Simulation summary

[rev-vdW-DF2] atomic fluorine adsorbed as a layer on Al/Ru-terminated RuAl(110), 1.01 nm² cell: eΦ at an adsorbate coverage of 7.9 per nm² = 5.33 eV, average Bader charge per adsorbate at a coverage of 7.9 nm⁻² = -0.90 e, eΦ at an adsorbate coverage of 9.9 per nm² = 5.81 eV, average Bader charge per adsorbate at a coverage of 9.9 nm⁻² = -0.85 e
[PBEsol on rescaled r²SCAN geometries] OsAl (Pm-3m), free-standing 1.82 nm thick (111) film, 21 atomic layers, both faces Al-terminated (remark: this method missed its lab check on elements' work functions): Φ = 4.78 eV